Within HSE, a pair made of Ti at the Si position and Mg at the Si position (Ti_Si–Mg_Si) in 4H-SiC (most stable geometry for each charge state) (remark: not checked against measurements) is found to have a relaxation volume for q = -1, E_F at the VBM of 12.9 Å3, a relaxation volume for q = -1, E_F at the CBM of 12.5 Å3, a strain derivative of the defect formation energy, dE_f/dε, for biaxial tension in the (001) plane, q = -1, E_F at the VBM of -305 meV/%, a dE_f/dε for uniaxial stress ∥ [100] (ε > 0 in tension, q = -1, E_F = E_VBM, min. over orientations) of -167 meV/% and a strain coefficient of the formation energy (tension positive) for uniaxial loading along [100] with free lateral relaxation, most positive over orientations, charge -1, Fermi level at E_V of -86 meV/%.
Within PBEsol on r²SCAN+rVV10 geometries, Sn-substituted perovskite BaZrO3 (4 Sn on Zr sites per 8 formula units) (one special quasirandom structure relaxed to zero stress, space group P42/mmc, pseudocubic a ≤ b ≤ c) (remark: not checked against measurements) is found to have an average Born effective charge of Ba along the a axis of 2.76 e, a bb component of the Born effective charge tensor averaged over Ba sites of 2.76 e, a ⟨Z*_cc⟩ of Ba of 2.77 e, an average Born effective charge of Zr along the a axis of 5.90 e, a bb component of the Born effective charge tensor averaged over Zr sites of 5.90 e and a ⟨Z*_cc⟩ of Zr of 5.92 e.
Within r²SCAN ΔSCF on r²SCAN+rVV10 geometries, a C atom (bonded to H, 2 C and Co; one of 3 alike) of intact adsorbed CoCp2 on clean Mo(110) surface (adsorbed at a surface density of 0.89 × 10¹⁴ per cm²) (remark: its lab check passed, but had no case like this; partly dissociated, with a bond stretched by over 18%) is found to have a C 1s binding energy (referenced to the Fermi level, calibrated to one measured line) of 284.04 eV.
F out-diffusion at the Rh(111) surface (the most weakly bound atom of an adsorbed layer of 5.3 F atoms/nm² (3 per cell), with the others left on the surface, from its most stable site 2.15 to 4.3 Å deep to that on the surface) was studied in rev-vdW-DF2 (remark: not checked against measurements; a host atom moved far off its site; metastable, as a structure with a displaced host atom lies lower; a lower route may have been missed), where its overall activation energy (no ZPE) equals 1.08 eV, its zero-point energy correction to the barrier equals 0.01 eV and its frequency factor at 300 °C equals 1.7e+12 s⁻¹.